binary-encounter-Bethe (BEB) theory on G0W0 levels//ωB97X-D3(BJ) gives gaseous SeBr3 (name: selenium tribromide) (remark: this method missed its lab check) a maximum total electron ionization cross section σ_max of 17.6 Å².
vdW-DF2 gives adsorbed TaF5 on the NH-terminated TiN(111) surface, with NH groups occupying all of the next N positions (coverage 1.08 per nm², intact) (remark: an idealized termination) a shortest Ta_ads–N_surf bond distance of 2.26 Å.
G0W0@ωB97X-D3(BJ)//ωB97X-D3(BJ) predicts that gaseous RuS3 (name: ruthenium trisulfide) (remark: not checked against measurements) has a binding energy of the occupied level numbered 7 from the HOMO, degenerate sets counted once of 13.8 eV, a binding energy of the occupied level numbered 8 from the HOMO, degenerate sets counted once of 21.4 eV and a binding energy of the occupied level numbered 9 from the HOMO, degenerate sets counted once of 21.9 eV.
r2SCAN+rVV10 gives a wurtzite-phase Al0.67Sc0.33N (0001) layer between two grounded Co (0001) contacts (8 cation planes thick, ordered alloy with zigzag chains of the rarer cation, hcp Co strained to fit the film, abrupt single-domain model) (remark: the same calculation in HSE06 missed its lab check; an electrode reconstructed) an n-type Schottky barrier with polarisation pointing away from the interface of 1.44 eV, an n-type Schottky barrier with polarisation pointing towards the interface of 1.56 eV, a hole Schottky barrier height with polarization pointing away from the interface of 1.87 eV and a hole barrier height for polarization directed toward the interface of 1.75 eV.